[r²SCAN+rVV10] bare RuAl(110) following fluorine adsorption, 4.0 × 10¹⁴ cm⁻² F added, 1.00 nm² supercell (remark: a rebuilt layer, which a real surface needn't reach; r2SCAN+rVV10's magnetism here may be an artefact): mean Bader charge before the modification (lifted surface Al bonded to 4 F of the added atoms) = 1.72 e, mean Bader charge after the modification (lifted surface Al bonded to 4 F of the added atoms) = 2.62 e
[HSE06-D3(BJ)//r²SCAN+rVV10] otherwise clean Si(001)-2×1, reaction F* + H* → HF(g) (recombinative desorption) at the two atoms of one dimer (Si-F and Ge-H), 2.36 nm² cell (remark: r2SCAN+rVV10 missed its lab check on barriers): activation barrier = 2.39 eV, reverse barrier (from the adsorbed products) = 0.16 eV, overall barrier (largest rise from any state to a later one, desorption included) = 2.46 eV
[r²SCAN on r²SCAN+rVV10 geometries] chlorine-passivated Si(100)-2×1 surface with a single Cl on every dimer atom, reacted HfI4 (split into ClHfI3 (with Cl from the slab, with no bond to the surface) and I (on Si)), adsorption density 0.85 nm⁻² (remark: other products may be lower): shift of the vacuum level by the adsorbate (relative to the adsorbate-free surface) = -0.06 eV
[ωB97X-D3(BJ)] gaseous NH2I, name: iodoamine: zero-point energy = 0.701 eV
[RPBE//rev-vdW-DF2] SiI3N(C(CH3)(NCH(CH3)2))(CH(CH3)2)* dissociation on Si-terminated CoSi2(111) (forming SiI2N(C(CH3)(NCH(CH3)2))(CH(CH3)2)* + I*) (remark: a lower, chelated state may have been missed; the reactant is unbound in this method, so this means little): activation barrier from the adsorbed reactant = 0.58 eV
[r2SCAN] amorphous InGaZnO4, O atom (neighbours Zn at 1.95 Å (which has 4 O), Ga at 1.96 Å (5 O), Zn at 2.05 Å (5 O), In at 2.13 Å (5 O); 2.54 Å from the defect) at interstitial H (charge -1; as H on metal; nearest metals Zn at 1.7 Å, In at 1.8 Å, Ga at 2.9 Å, Zn at 3.0 Å and In at 3.2 Å) (remark: not checked against measurements; a learned potential made the glass; usually not the lowest form at this charge; includes a lasting rearrangement of the glass; without the cell's charged background, about 0.2 eV higher per unit of positive charge; with the core hole its sign may differ): initial-state O 1s binding-energy shift (relative to its element's mean in the defect-free film) = -0.53 eV, initial-state O 1s binding-energy shift (relative to the same atom without the defect) = -0.46 eV
[r2SCAN] RuO2 (P4_2/mnm), interstitial H atom, lowest-energy site, H coordinated by 1 O (remark: run without spin, though r2SCAN would give the crystal moments; rough, from a coarse k-mesh): relaxation volume = 3.5 Å³
[r²SCAN+rVV10] clean Cu(111), reaction Hf(NMe2)4 → C8H23HfN4* + H* (by C-H scission; Hf(NMe2)4 = tetrakis(dimethylamido)hafnium) at a full inhibitor layer of thiophene (bound by thiophene → C4H3S* + ½ H2; 4.7 per nm²), surface cell area 1.48 nm² (remark: an unconfirmed saddle; the inhibitors move aside, over an unknown barrier): reacting C-H distance at the transition state = 1.72 Å, reacting H-Cu distance at the transition state = 1.70 Å, reacting C-Cu distance at the transition state = 2.89 Å
[r2SCAN] alpha-Al2O3 (R-3c), F on O's site next to a vacancy of O, charge -1 (remark: such values missed their lab check): initial-state O 1s binding-energy shift from the perfect crystal (one atom 3.5 Å from the defect's centre) = -0.22 eV, initial-state O 1s binding-energy shift from the perfect crystal (one atom 3.7 Å from the defect's centre, the lower in value of 2 sorts there) = -0.60 eV, initial-state O 1s binding-energy shift from the perfect crystal (one atom 3.7 Å from the defect's centre, the higher in value of 2 sorts there) = -0.37 eV, initial-state O 1s binding-energy shift from the perfect crystal (one atom 4.2 Å from the defect's centre) = -0.51 eV, initial-state O 1s binding-energy shift from the perfect crystal (one atom 4.3 Å from the defect's centre) = -0.68 eV
[RPBE] H diffusion along the coincidence interface of Ru(0001) with Ti-terminated TiN(111), matched at 16:13 surface cells, rotated by 13.9°, TiN strained by 0.3% and 0.3% (remark: the same calculation in r2SCAN missed its lab check; an idealized interface): activation energy including any defect formation (along [2-1-10]) = 0.61 eV, activation energy including any defect formation (along [01-10]) = 0.61 eV, activation energy in the easiest direction minus the bulk's = 0.12 eV, activation energy in the easiest direction minus the bulk's, plus the segregation energy = -0.35 eV
[DD-r²SCAN] β-Si3N4 (P63/m), N on Si's site, net spin 1 μB at charge 0 and 0 μB at charge -1, in a metastable form at charge -1 (remark: such values missed their lab check): relaxation energy (charge 0, from the geometry of charge -1) = 0.76 eV, Huang Rhys factor (charge 0, from the geometry of charge -1) = 12, effective phonon energy (charge 0, along the 0/-1 configuration coordinate) = 55 meV, relaxation energy (charge -1, from the geometry of charge 0) = 0.71 eV, Huang Rhys factor (charge -1, from the geometry of charge 0) = 12, effective phonon energy (charge -1, along the 0/-1 configuration coordinate) = 51 meV
[rev-vdW-DF2] the reaction Ru(CH2CHCHCH2)(PhEt)* → Ru(CH2CHCHCH)(PhEt)* + H* on Ru(0001) precovered with 7.5 H per nm², 1.59 nm² cell, PhEt: ethylbenzene (remark: this method missed its lab check on clean surfaces' barriers; the barrier may be far too high, as the path may not begin at the reactant's lowest pose): activation barrier from the adsorbed reactant = 0.80 eV, energy of the transition state relative to the gas-phase reactant = -2.34 eV, energy of the transition state less that on the clean surface, both relative to the gas = 0.56 eV
[rev-vdW-DF2] c-CH2CH2CH2CHCHCH/Rh(111): net Bader charge on the adsorbate = -0.04 e, work function change on adsorption (one adsorbate per 1.01 nm²) = -1.04 eV, highest harmonic wavenumber of the adsorbate = 2994 cm-1
[r²SCAN+rVV10] W(CO)6 on monoclinic HfO2(001) after fluorination to 7.6 bridging F per square nanometre, molecular adsorbate, areal density 0.95 nm⁻² (remark: one of several forms of this termination; the surface is metastable, as it has a lower form): net Bader charge on the adsorbate = 0.04 e, vacuum level shift on adsorption = -0.89 eV
[PBE0-D3(BJ)] gas-phase reaction As(iBu)Cl2 → AsCl2 + iBu: bond dissociation enthalpy at 298 K = 250.5 kJ/mol, reaction entropy at 298 K and 1 bar = 190 J/(mol K)
[PBE0-D3(BJ)//ωB97X-D3(BJ)] the gas-phase ion-pair formation e⁻ + GeHI2 → GeHI⁺ + I⁻ + e⁻ (remark: not checked against measurements): thermochemical threshold energy at 0 K = 7.45 eV
[r2SCAN] C (Fd-3m), Cd substitutional, charge state -2: distance from Cd to C (the 4 nearest C) = 1.91 Å, stretching force constant between Cd and C (the 4 nearest C) = 26.2 eV/Å²
[RPBE//rev-vdW-DF2] decomposition of chemisorbed or physisorbed AlH3Cl to surface-bound AlH3 and Cl on Al/Rh-terminated RhAl(110) (remark: this method puts whole depositions too far uphill): reaction energy (each species adsorbed separately) = 0.34 eV
[PBEsol] (0001) face of 4H-SiC with each surface silicon capped by a single OH group, band of the rock of CH3 bonded to Si (mixed with the antisymmetric Si-C stretch of CH3 bonded to Si; the 3rd highest in wavenumber of 3 such; 2 modes per cell) at the reacting site after the step O-H* + SiMe3(NMe2) → O-SiMe3* + HNMe2, 1.0 nm² surface cell (remark: not checked against measurements; an idealized termination; the product may have lower forms; rough, from few k-points): infrared intensity (per cell, summed over both in-plane directions) = 0.9 km/mol
[r²SCAN+rVV10] 6-layer stack of H-MoTe2 in AbA BcB CaC AbA BcB CaC stacking, stacking notation starts at the bottom, capitals mark anions (remark: not checked against measurements): valence band maximum relative to the vacuum above (at Γ) = -5.062 eV, share of the valence band maximum on layer 1 from the bottom = 0.00 %, share of the valence band maximum on layer 2 from the bottom = 0.00 %, share of the valence band maximum on layer 3 from the bottom = 3 %, share of the valence band maximum on layer 4 from the bottom = 22 %, share of the valence band maximum on layer 5 from the bottom = 52 %
[r²SCAN+rVV10 on rescaled rev-vdW-DF2 geometries] one gallium atom replacing a host atom in the outermost atomic plane of the stepped (321) face of molybdenum (remark: the same calculation in rev-vdW-DF2 missed its lab check on pure metals): substitution energy (Ga taken from gaseous GaH3 minus 3/2 H2, Mo returned to solid Mo) = -3.26 eV, segregation energy (from the like site 4.0 Å deep, negative if this site is favored) = -1.59 eV
[ωB97X-D3(BJ)] gas-phase ligand exchange MoH2Cp2 + AlCl3 → MoH2CpCl + AlCpCl2: Mo-C distance (reacting bond in the first reactant) = 2.22 Å, Mo-C Mayer bond order (reacting bond in the first reactant) = 2.41, Hirshfeld charge on the Mo in the first reactant = 0.35 e, Al-Cl distance (reacting bond in the second reactant) = 2.07 Å, Al-Cl Mayer bond order (reacting bond in the second reactant) = 1.27, Hirshfeld charge on the Al in the second reactant = 0.54 e
[HSE06] alpha-quartz SiO2 (P3221), vacancy of O next to a vacancy of O, charge -1, spin 1/2, about C2 symmetry, nucleus: Si with 2 O at 1.68 Å and 2 Si at 2.53 Å, with the most spin (remark: the isotropic part lacks core polarization): principal ²⁹Si hyperfine value (smallest in size) = -579 MHz, principal ²⁹Si hyperfine value (middle in size) = -599 MHz, principal ²⁹Si hyperfine value (largest in size) = -684 MHz
[HISS] V_O+H complex in a-InGaO with In:Ga = 3:1 (remark: a learned potential made the glass; not checked against measurements; leaves out sites that trap nothing; some of its traps are shallow in r2SCAN, and may ionise in a larger cell): standard deviation over sites of the transition level (+1/-1) = 0.40 eV, standard deviation over sites of the transition level (+1/-1, after any downhill hop at each charge) = 0.42 eV